Computed values

According to PBE0-D3(BJ)//ωB97X-D3(BJ), dissociative electron ionisation of an isolated SiHFCl molecule giving neutral SiHF, Cl⁺ and 2 outgoing electrons (remark: not checked against measurements) has a thermochemical threshold energy at 0 K of 16.54 eV.

At the r2SCAN on r2SCAN+rVV10 geometries level, the adsorbed product of the step O-Ru(C5H5)* + H2 → O-RuH* + CpH (earlier: RuCp2 binds at O-H and loses Cp as CpH) on OH-terminated α-cristobalite SiO2(101) bearing 4.9 single Si–OH groups per square nanometer (adsorption density 0.61 nm⁻²) (remark: the product may have lower forms) shows a shift of the vacuum level by the adsorbate (relative to the adsorbate-free surface) of 0.14 eV.

At the optB88-vdW//rev-vdW-DF2 level, the (1 0 3) surface plane of titanium trialuminide (Al3Ti) in I4/mmm (outer planes as cut: Ti/Al/Al/Al at depths of 0.0/0.6/1.1/1.7 Å, axes: 3.8 × 3.8 × 8.6 Å) (remark: not checked against measurements) shows a surface energy (at mid-range chemical potentials) of 2.50 J/m2.

According to LAK ΔSCF on r2SCAN geometries, the metal atom (of those within 4 Å) whose 1s level changes most at interstitial H (charge +1) in non-crystalline In–Ga–Zn oxide with [In]:[Ga]:[Zn] = 1:1:2 (remark: not checked against measurements; a learned potential made the glass; some sites include a lasting rearrangement of the glass) has a scatter (1σ) of the core-level In 3d binding-energy shift (over 4 sites where that is In) of 0.11 eV and a scatter (1σ) of the core-level Zn 2p binding-energy shift (over 12 sites where that is Zn) of 0.33 eV.

According to HISS, Sn on In's site near the interface of amorphous Al2O3 on amorphous In3GaZn2O8 (6.6 Å into the amorphous In3GaZn2O8 from interface 1) (remark: one site in one model; shallow levels aren't counted) has a stable charge across the gap of amorphous In3GaZn2O8 of 1 e.

At the B2GP-PLYP-D3(BJ)//ωB97X-D3(BJ) level, the gas-phase dissociation GeF4(OMe2) → GeF3(OMe2) + F (remark: not checked against measurements) shows a bond dissociation energy at 0 K of 5.26 eV.

According to RPBE//r2SCAN+rVV10, the reaction O-H* + HfCpCl3 → O-HfCl3* + CpH (HfCpCl3 = trichloro(cyclopentadienyl)hafnium) on TiN(111) with a full monolayer of O at the next-layer N lattice sites and 1/3 ML H bonded to O (in-plane cell area 0.93 nm²) (remark: r2SCAN+rVV10 missed its lab check on barriers) has an activation barrier (from the adsorbed state) of 1.70 eV and a transition-state energy (relative to the separated reactants) of 1.77 eV.

At the HSE06 on r2SCAN+rVV10 geometries level, yttrium- and silicon-doped Pca2_1 ZrO2 with the two dopants on 6.25% and 3.12% of the cation sites respectively and 1.56% of the O sites vacant for charge compensation (stress-free, single Zr29Y2SiO63 special quasirandom structure, collective polarization reversal through the Pbcm intermediate with oxygen crossing the cation planes) (remark: not checked against measurements) shows a switching barrier of 155.4 meV per formula unit.

According to r2SCAN meta-GGA, tin at the Σ5 (001) twist grain boundary in body-centered cubic molybdenum (1 solute atom per 0.99 nm²) (remark: only its sign was checked against measurements) has a Rice-Wang change in the work of separation per solute atom (negative if embrittling) (solute left where the cleavage finds it) of -1.44 eV and a change in the work of separation per area (solute left where the cleavage finds it) of -0.23 J/m².

At the DFT-LDA level, perovskite SrTiO3 with 3 Sr replaced by Ba in a supercell of 4 formula units (lowest arrangement found, (110) film at 0% biaxial strain, space group Pm, pseudocubic axes a ≤ b) (remark: not checked against measurements; for one orientation of the dopants) shows a lattice constant a of 3.926 Å, a lattice constant b of 3.926 Å, a lattice constant c of 3.925 Å, a volume per formula unit of 60.48 Å³, a mean bond angle at the anions that join octahedra of 174.9 degrees and a largest deviation of a cell angle from 90° of 0.1 degrees.

According to r2SCAN-D4//ωB97X-D3(BJ), the gas-phase dissociative ionization e⁻ + N2H4 → N2H3 + H⁺ + 2 e⁻ (parent molecule: hydrazine) has a thermochemical threshold energy at 0 K of 16.82 eV.

At the r2SCAN with HSE06 band edges level, Fe_i in cubic boron arsenide in F-43m (using elemental reference phases for the atomic chemical potentials) (remark: a lower state may be missing; not checked against measurements) shows a formation energy with Fermi level in mid gap of 3.25 eV and a most stable charge with Fermi level in mid gap of 0.00 e.

According to ωB97M-V//PBE0-D3(BJ), the gas-phase reaction Al(CH3CH(CH2)CH3)2(EtCp) → Al(cyclo[C(CH2)CHCHCHCH])(CH3CH(CH2)CH3)2 + CH3 (remark: not checked against measurements) has a reaction enthalpy at 298 K of 323.8 kJ/mol.

According to r2SCAN+rVV10//rev-vdW-DF2, the reaction Al(N(CH3)2)(Cp)* → Al(Cp)* + N(CH3)2* on Al-terminated RuAl(100) (remark: this method puts whole depositions too far uphill) has a reaction energy (each species adsorbed separately) of 1.14 eV.

At the ωB97M-V//ωB97X-D3(BJ) level, gaseous V(O)H⁻ (quartet, anion of: hydridooxovanadium) (remark: the doublet is spin-contaminated, so the true gap may differ much) shows an electronic energy of the doublet relative to the quartet of 0.30 eV.

At the r2SCAN+rVV10 level, atomic F adsorbed on bare wurtzite ZnO(10-10) (0.75/nm² coverage) (remark: a self-trapped state could be lower; the gap nearly closes, so it's sensitive to the cell and method) shows a net Bader charge on the adsorbate of -0.76 e, a vacuum level shift on adsorption of 0.39 eV and a magnitude of the adsorbate's Hirshfeld spin moment of 0.00 μB.